Simulation summary

Task: estimate the DFT-r2SCAN result for the Au-Be compound AuBe2 in Fd-3m.
Answer: volume 10.9 Å³/atom

Task: estimate the r²SCAN+rVV10 result for Cd3SeS2 in Cmc21.
Answer: volume 26.1 Å³/atom